Calculated properties

At the r2SCAN level, Ir (Fm-3m) ([11-2] shear on (111) at fixed hydrostatic p = 8 GPa, other σij relaxed, σ and ε taken with respect to the unsheared state at p) (remark: past the first instability in r2SCAN) shows a d_min(Ir–Ir) at peak stress (neighbor pairs of the unstrained lattice) of 2.66 Å and a maximum Ir-Ir distance at maximum stress among pairs that are neighbors at zero strain of 2.93 Å.